DFT results

At the MS0 level, Hf substituting for Al in CuAlTe2 (I-42d) (25% Hf) shows a net spin magnetisation per cell of 1 μ_B and a maximum spin magnetic moment on a single atom of 0.574 μ_B.
At the LDA level, sodium at the hafnium position (Na<sub>Hf</sub>) in hafnium germanate (#15) (sublattice concentration 1/4) shows a net spin magnetisation per cell of 3 μ_B and a maximum spin magnetic moment on a single atom of 0.644 μ_B.
At the vdW-DF-cx level, Pb substituting for Al (site 2 of 2) in ZnAl2Te4 (I-4) (1 in 10) shows a net spin magnetisation per cell of 0.968 μ_B and a maximum spin magnetic moment on a single atom of 0.163 μ_B.
According to r2SCAN, manganese at the tantalum position (Mn<sub>Ta</sub>) (site 2 of 2) in Ta<sub>4</sub>SrO<sub>11</sub> (#182) (sublattice concentration 1/8) has a net spin magnetisation per cell of 2 μ_B and a maximum spin magnetic moment on a single atom of 1.961 μ_B.
At the r²SCAN+rVV10 level, substitutional Fe on the Ir site in Nb2Ir2GaBi (Fdd2) (on 1 of 8 sublattice sites) shows a net spin magnetisation per cell of 1 μ_B and a maximum spin magnetic moment on a single atom of 1.573 μ_B.
According to rVV10, Fe substituting for Se (site 1 of 2) in gamma-InSe (R3m) (1 in 14) (remark: doubtful: the moment doesn't fit the electron count, so bands are partly filled on this k-mesh) has a net spin magnetisation per cell of 2.1 μ_B and a maximum spin magnetic moment on a single atom of 2.605 μ_B.
According to optB88-vdW, the neutral cadmium vacancy (V<sub>Cd</sub>) (site 2 of 3) in HgCd<sub>2</sub>Te<sub>3</sub> (#115) (periodic cell with 24 atoms) (remark: doubtful) has a net spin magnetisation per cell of 0.293 μ_B and a maximum spin magnetic moment on a single atom of 0.057 μ_B.
According to mBJ, a neutral cobalt antisite on the silicon site (Co<sub>Si</sub>) (site 2 of 3) in WCo<sub>2</sub>Si<sub>3</sub> (#115) (periodic cell with 24 atoms) (remark: doubtful: the moment doesn't fit the electron count, so bands are partly filled on this k-mesh) has a net spin magnetisation per cell of 2.625 μ_B and a maximum spin magnetic moment on a single atom of 1.967 μ_B.
According to r2SCAN, the neutral cesium vacancy (V<sub>Cs</sub>) in K<sub>2</sub>RbCsCl<sub>4</sub> (#10) (periodic cell with 32 atoms) has a net spin magnetisation per cell of 1 μ_B and a maximum spin magnetic moment on a single atom of 0.148 μ_B.
At the r2SCAN level, nitrogen at the oxygen position (N<sub>O</sub>) (site 1 of 2) in SrBa<sub>2</sub>O<sub>3</sub> (#70) (sublattice concentration 1/12) shows a net spin magnetisation per cell of 1 μ_B.
At the TM level, yttrium at the tantalum position (Y<sub>Ta</sub>) in tantala (#65) (sublattice concentration 1/8) (remark: doubtful: the moment doesn't fit the electron count, so bands are partly filled on this k-mesh) shows a net spin magnetisation per cell of 1.702 μ_B and a maximum spin magnetic moment on a single atom of 0.228 μ_B.
According to HSE06, Mn substituting for Si (site 2 of 3) in Ge5Si3 (Pm) (1 in 24) (remark: doubtful) has a net spin magnetisation per cell of 3 μ_B.
At the BEEF-vdW level, iridium at the silicon position (Ir<sub>Si</sub>) (site 2 of 2) in beta-iron disilicide (sublattice concentration 1/16) shows a net spin magnetisation per cell of 0.999 μ_B and a maximum spin magnetic moment on a single atom of 0.567 μ_B.
At the rVV10 level, chlorine at the iodine position (Cl<sub>I</sub>) (next to 3 Mg) in VMg<sub>2</sub>I<sub>6</sub> (#2) (sublattice concentration 1/24) shows a net spin magnetisation per cell of 12 μ_B and a maximum spin magnetic moment on a single atom of 2.734 μ_B.
At the r2SCAN level, Fe substituting for Nb in fergusonite LaNbO4 (C2/c) (1 in 4) shows a net spin magnetisation per cell of 3 μ_B and a maximum spin magnetic moment on a single atom of 2.202 μ_B.
At the r²SCAN+D3(BJ)-ATM level, titanium at the scandium position (Ti<sub>Sc</sub>) in sodium hexafluoroscandate (#14) (sublattice concentration 1/4) shows a net spin magnetisation per cell of 1 μ_B and a maximum spin magnetic moment on a single atom of 0.774 μ_B.
According to HSE06, nitrogen at the oxygen position (N<sub>O</sub>) (site 1 of 3) in Mn<sub>3</sub>TeO<sub>8</sub> (#12) (4.17% N doping) (remark: not the ground state) has a net spin magnetisation per cell of 32 μ_B and a maximum spin magnetic moment on a single atom of 3.469 μ_B.
At the mBEEF level, the neutral tin vacancy (V<sub>Sn</sub>) in SnGa<sub>2</sub>MgO<sub>6</sub> (#164) (periodic cell with 40 atoms) (remark: doubtful: the moment doesn't fit the electron count, so bands are partly filled on this k-mesh) shows a net spin magnetisation per cell of 3.449 μ_B and a maximum spin magnetic moment on a single atom of 0.490 μ_B.
At the PBEsol level, zinc at the iron position (Zn<sub>Fe</sub>) in monoclinic sodium hexafluoroferrate (sublattice concentration 1/4) shows a net spin magnetisation per cell of 14 μ_B and a maximum spin magnetic moment on a single atom of 3.842 μ_B.
At the vdW-DF level, Na substituting for Lu in zircon-type LuVO4 (I41/amd) (1 in 6) shows a net spin magnetisation per cell of 1.999 μ_B and a maximum spin magnetic moment on a single atom of 0.165 μ_B.
According to HSE06, gold at the zinc position (Au<sub>Zn</sub>) in ZnMg<sub>5</sub>O<sub>6</sub> (#123) (sublattice concentration 1/4) (remark: doubtful) has a net spin magnetisation per cell of 0.000 μ_B and a maximum spin magnetic moment on a single atom of 0.000 μ_B.
According to HSEsol, hafnium at the tin position (Hf<sub>Sn</sub>) in Sn<sub>2</sub>V<sub>2</sub>NbS<sub>10</sub> (#164) (sublattice concentration 1/6) has a net spin magnetisation per cell of 6.189 μ_B and a maximum spin magnetic moment on a single atom of 1.186 μ_B.
At the r²SCAN+D3(BJ)-ATM level, tellurium at the phosphorus position (Te<sub>P</sub>) (6-fold site) in potassium monophosphide (#19) (sublattice concentration 1/16) shows a net spin magnetisation per cell of 1 μ_B and a maximum spin magnetic moment on a single atom of 0.242 μ_B.
At the LDA level, Re substituting for As (6-fold site) in As2Se3 (C2/m) (1 in 12) shows a net spin magnetisation per cell of 1.933 μ_B and a maximum spin magnetic moment on a single atom of 1.071 μ_B.